Calculated properties

Task: estimate the r²SCAN+SOC result for neutral Ta on the Zr site in cubic ZrTa2 [#227] (24-atom cell).
Answer: DOS within ~0.4 eV of EF 1.662 states/eV per atom

Task: estimate the LDA result for orthorhombic ordered Mg0.25Zn0.25Cd0.5O [#47].
Answer: DOS within ~0.4 eV of EF 0.114 states/eV per atom